Computed values

| crystal | symmetry | case | theory | result |
|---|---|---|---|---|
| HfVPtSe6 | P3m1 | -1% biaxial strain in the (11-20) plane | PBE+D3(BJ) | calculated band gap 0.0 eV |
| YFe3 | R-3m | +1.5% uniaxial strain along [0001] | DFT (LDA) | density of states within about 0.4 eV of the Fermi energy 1.174 states/eV per atom; spin polarization around the Fermi energy -25.38 % |